Simulation summary

According to SOGGA, the (100) monoclinic PdBaO₃ surface (space group C2/m) (9.7 Å slab) has a calculated band gap of 1.50 eV.